First-principles data

At the PBEsol+SOC level, Fe2In3 [#164] (+1% (0001) biaxial strain) shows a density of states within about 0.2 eV of the Fermi level of 0.568 states/eV per atom, a largest spin moment on one atom of 2.253 μB and a largest orbital moment on one atom, in size of 0.101 μB.
At the PET-MAD-S 1.6 (machine-learned potential) level, Cs2SH2Br4 [I4/mmm] shows a lowest optical phonon at the zone centre (negative if imaginary) of 20.87 cm⁻¹.